transition-state theory with Eckart tunneling on PBE0-D3(BJ)//ωB97X-D3(BJ) predicts that WOClI₃ + HI → WOI₄ + HCl (gas-phase protonolysis) (remark: the same calculation in ωB97M-V missed its lab check on rates) has a log10 of the bimolecular rate constant in cm³/(molecule·s) at 100 °C (high-pressure limit) of -19.0, a log10 of the bimolecular rate constant in cm³/(molecule·s) at 200 °C (high-pressure limit) of -18.0, a log10 of the bimolecular rate constant in cm³/(molecule·s) at 300 °C (high-pressure limit) of -17.3 and a log10 of the bimolecular rate constant in cm³/(molecule·s) at 400 °C (high-pressure limit) of -16.8.
transition-state theory with Eckart tunneling on PW6B95-D3(BJ)//ωB97X-D3(BJ) predicts that the gas-phase protolysis Al(CH3)3 + CH3CH2OH → Al(CH3CH2O)(CH3)2 + CH4 (remark: the same calculation in ωB97M-V missed its lab check on rates; overstated, as the saddle lies below the reactants) has a log10 of the bimolecular rate constant in cm³/(molecule·s) at 100 °C (high-pressure limit) of -12.2, a log10 of the bimolecular rate constant in cm³/(molecule·s) at 200 °C (high-pressure limit) of -12.7, a log10 of the bimolecular rate constant in cm³/(molecule·s) at 300 °C (high-pressure limit) of -13.0 and a log10 of the bimolecular rate constant in cm³/(molecule·s) at 400 °C (high-pressure limit) of -13.1.
transition-state theory with Eckart tunneling on r²SCAN-D4//ωB97X-D3(BJ) predicts that the gas-phase abstraction Si(CH3)3(N(CH3)2) + Cl → Si(CH2)(CH3)2(N(CH3)2) + HCl (remark: overstated, as the saddle lies below the reactants) has a log10 of the bimolecular rate constant in cm³/(molecule·s) at 100 °C (high-pressure limit) of -9.4, a log10 of the bimolecular rate constant in cm³/(molecule·s) at 200 °C (high-pressure limit) of -9.3, a log10 of the bimolecular rate constant in cm³/(molecule·s) at 300 °C (high-pressure limit) of -9.3 and a log10 of the bimolecular rate constant in cm³/(molecule·s) at 400 °C (high-pressure limit) of -9.3.
transition-state theory with Eckart tunneling on PW6B95-D3(BJ)//ωB97X-D3(BJ) predicts that the gas-phase protolysis ScCp2Cl + HI → ScCpClI + CpH (remark: the same calculation in ωB97M-V missed its lab check on rates) has a log10 of the bimolecular rate constant in cm³/(molecule·s) at 100 °C (high-pressure limit) of -15.0, a log10 of the bimolecular rate constant in cm³/(molecule·s) at 200 °C (high-pressure limit) of -14.8, a log10 of the bimolecular rate constant in cm³/(molecule·s) at 300 °C (high-pressure limit) of -14.7 and a log10 of the bimolecular rate constant in cm³/(molecule·s) at 400 °C (high-pressure limit) of -14.5.